At the GGA-PBEsol level, Au2 Hg2 Mg1 Y1 (P-3m1, no. 164) (remark: without LO-TO splitting) shows a highest zone-center phonon frequency of 237 cm-1.
According to HSE06 hybrid DFT, Ag2 Au2 O4 Pb1 Sn1 (C2, no. 5) has a calculated smallest direct gap of 1.813 eV.
According to r2SCAN meta-GGA, ordered AlP0.5As0.5 (P3m1, no. 156) (at a pressure of 0.5 GPa) has a calculated smallest direct gap of 2.490 eV.
At the MS-B86bl level, Hf1 N2 Nb1 (Pmma, no. 51) shows a volume of 11.1 Å³/atom.